With ωB97X-D3(BJ), we obtain for gas-phase protolytic ligand exchange between ZrF4 and CH3CH(CH3)OH forming Zr(CH3CH(CH3)O)F3 and HF a bond length r(Zr–F) (reactant 1, reacting bond) of 1.90 angstrom, a Mayer's bond order for the reacting zirconium-fluorine bond in the first-listed reactant of 0.92, a Hirshfeld charge of Zr in the first reactant of 1.06 e, a reacting H-O bond distance in reactant 2 of 0.96 angstrom and a Mayer bond order of the second reactant's reacting hydrogen–oxygen bond of 0.98.